Formula & Space group & Case & Method & Remark & Hole mass (harmonic mean over directions) [m_e] \\
\hline
hexagonal HfSiC₂ & P6₃mc & - & DFT (PBEsol) & - & 1.028 \\
CsCl-type cesium bromide & Pm3̄m & - & r2SCAN+SOC & - & 1.151 \\
tetragonal Ba₂F₂IBr & P4mm & 1 + 1 superlattice & DFT (PBE) & - & 1.052 \\
rhombohedral ordered LiTa₀.₅Nb₀.₅O₃ & R3 & - & DFT (PBE) & - & 1.956 \\
trigonal ordered MoS₁.₅Se₀.₅ & P3m1 & - & PBE+D3(BJ) & - & 0.785 \\
cubic barium titanate & - & - & r2SCAN meta-GGA & doubtful & 1.192 \\
Si2N2O & Cmc21 & - & DFT (PBEsol) & - & 2.342 \\
orthorhombic Al₃PSb₂ & Imm2 & - & DFT-LDA & - & 0.285 \\
monoclinic ordered PbSnSe₀.₅S₀.₅Te & Pm & 1 + 1 superlattice & GLLB-SC & doubtful & 0.123 \\
tetragonal NaLaTiSnO₆ & P4mm & 1 + 1 superlattice & DFT-LDA & doubtful & 1.711 \\
SrZnF4 & P4/mmm & - & DFT-LDA & doubtful & 1.797 \\
monoclinic NaLiMgGeO₄ & C2/m & 2 + 2 superlattice & revPBE+D3(BJ) & doubtful & 1.211 \\
tetragonal ordered Cs₀.₅K₀.₅SnI₃ & P4/mmm & 1 + 1 superlattice & BLYP & - & 0.098 \\
hexagonal ordered W₀.₅Mo₀.₅SeS & P6̄m2 & 2 + 2 superlattice & r2SCAN+rVV10 & - & 0.778 \\
trigonal InBN₂ & P3m1 & - & DFT (PBE) & - & 0.387 \\
tetragonal ordered CaTe₀.₅Se₀.₅ & P4/nmm & 4 + 4 superlattice & DFT (PBE) & - & 0.367 \\
tetragonal Sc₂InGaAl₂N₆ & P4mm & 1 + 1 superlattice & DFT (PBEsol) & - & 0.540 \\
La2AlGaO6 & P4/mmm & 1 + 1 superlattice & PBE+D3(BJ) & doubtful & 0.858 \\
InAlO3 & P63/mmc & - & DFT (PBEsol) & - & 1.436 \\
rhombohedral BaSrZnMoO₆ & R3̄m & 2 + 2 superlattice & DFT-LDA & doubtful & 0.709 \\
rhombohedral ordered CsCdBr₁.₅Cl₁.₅ & R3̄m & 1 + 1 superlattice & PBEsol+D3(BJ) & - & 0.583 \\
ScBN2 & P3m1 & - & SCAN & - & 1.026 \\
monoclinic ordered PbSnSTe₀.₅Se₀.₅ & Pm & 1 + 1 superlattice & r2SCAN meta-GGA & - & 0.129 \\
monoclinic ZrSnGeSiO₈ & Pm & 1 + 1 superlattice & DFT (PBEsol) & - & 1.657 \\
rhombohedral B₂AsSb & R3m & - & DFT-LDA & - & 0.228 \\
tetragonal ordered BaZr₀.₅Ti₀.₅O₃ & P4/mmm & 2 + 2 superlattice & r2SCAN meta-GGA & doubtful & 2.045 \\
trigonal ordered Sn₀.₅Si₀.₂₅Ge₀.₂₅C & P3m1 & 2 + 2 superlattice & DFT (PBEsol) & - & 0.402 \\
Pb3CdSe2S2 & R3m & 2 + 2 superlattice & DFT (PBEsol) & - & 0.251 \\
tetragonal GaBIn₂P₄ & P4̄m2 & 2 + 2 superlattice & DFT (PBE) & - & 0.168 \\
SnHfO4 & Cmmm & - & mBJ & - & 1.998 \\
monoclinic ordered In₀.₂₅Ga₀.₂₅Al₀.₅As₀.₇₅Sb₀.₂₅ & P2₁ & 2 + 2 superlattice & DFT (PBEsol) & - & 0.117 \\
2H-copper gallium oxide & - & - & r2SCAN meta-GGA & doubtful & 3.453 \\